Computed values

SrNi$_2$(PO$_4$)$_2$ in R$\bar{3}$, no. 148; r2SCAN+U; distance to the next valence band of its spin 0.00 eV
CuHAsO$_4$·H$_2$O in P$\bar{1}$, no. 2; HSE06; sizes of the largest moments within atomic spheres (Cu) 0.79 μB
Rb$_2$TlNbS$_4$ in I$\bar{4}$, no. 82; r2SCAN+rVV10; formation energy -1.1 eV per atom
SrPt$_5$Ga$_3$ in Cmcm, no. 63; r2SCAN; colour CIELAB (L*) 79; colour CIELAB (a*) 0.00; colour CIELAB (b*) 3; colour CIELAB (C*) 3